Calculated properties

According to PET-OMat-S (machine-learned potential), Ti3Rh6FeCo2 (space group C2/m) (remark: not the ground state) has a bulk modulus of 143 GPa. At the PBEsol level, Ir3PtAl4 (space group P4/mmm) shows a bulk modulus of 232 GPa. At the HSE06 level, MgBe7C4 (space group P-43m) shows a bulk modulus of 189 GPa. According to PBEsol, HfRhZn2 (space group Cmm2) has a bulk modulus of 133 GPa.